Calculated properties

formula; space group; system; method; calculated direct gap Eg,dir [eV]
tetragonal Zr2Pt2GaAs; I-42d; cell parameters taken from Zr2Pt2GaSb; HSE; 1.394